First-principles data

PBEsol+D3(BJ) gives the point defect Sb_Zn in ZnCd₂MgTe₄ [Pm, monoclinic] (1 of 4 replaced) a calculated widest gap near the Fermi level of 1.015 eV and a calculated gap between filled and empty levels of 0.000 eV.
HSE06 gives Re substituting for W in ZnWO4 [P2/c] (1 in 4) a calculated widest gap near the Fermi level of 2.308 eV, a calculated gap between filled and empty levels of 1.554 eV and a net spin moment of the cell of 1 μB.
revPBE0 gives the point defect Sr_K in NaKC₂ [Pnma, orthorhombic] (1 of 8 replaced) a calculated widest gap near the Fermi level of 4.363 eV, a calculated gap between filled and empty levels of 1.055 eV, a net spin moment of the cell of 1 μB and a largest spin moment on one atom of 0.130 μB.
N12-SX gives the neutral point defect Vac_C in CuCsC₂ [P4₂/mmc, tetragonal] (32-atom supercell) a calculated widest gap near the Fermi level of 2.362 eV, a calculated gap between filled and empty levels of 2.362 eV and a net spin moment of the cell of 2 μB.
vdW-DF-C09 predicts that RbICl [P-1] has a calculated widest gap near the Fermi level of 1.855 eV and a calculated gap between filled and empty levels of 1.855 eV.
HSE06 predicts that the point defect La_Sr (site 1 of 2) in CrSr₂N₃ [P-1, triclinic] (1 of 12 replaced) (remark: doubtful) has a calculated widest gap near the Fermi level of 1.462 eV.
rSCAN predicts that the point defect Ag_Hg in HgMg₃Se₄ [Pmn2₁, orthorhombic] (1 of 4 replaced) has a calculated widest gap near the Fermi level of 1.881 eV and a calculated gap between filled and empty levels of 0.000 eV.
r2SCAN+D4 predicts that the point defect Al_Hg (site 2 of 2) in Zn₃HgSe₄ [Cm, monoclinic] (Al doping level: 16.7%) has a calculated widest gap near the Fermi level of 1.114 eV and a calculated gap between filled and empty levels of 0.000 eV.